Simulation summary

We ran DFT (PBEsol) on P-doped rutile TiO2 (4 P on Ti sites and 1 Ti vacancy per 16 formula units) (lowest-energy config. found, stress σ = 0, s.g. P1) (remark: not checked against measurements; the rutile cell can't hold a distortion that may lower it) and found that its lowest zone-center optical phonon (47-atom cell, no LO-TO splitting) is 78 cm-1 and its highest zone-center optical phonon (47-atom cell, no LO-TO splitting) is 1114 cm-1.

When the reaction Ni* + F* + C2H6(g) → Ni(C2H5)* + HF(g) at a top Ni atom (originally bonded to 5 F) on NiF2(110) surface (1.20 nm² surface cell) is calculated with rev-vdW-DF2//r²SCAN+rVV10 (remark: not checked against measurements), the reaction energy of the ligand's uptake is 1.38 eV.